r²SCAN gives orthorhombic Co1 Mn1 P1 (space group #62) an average QTAIM charge of Mn of 0.86 e, an average QTAIM charge of Co of -0.02 e and an average QTAIM charge of P of -0.83 e.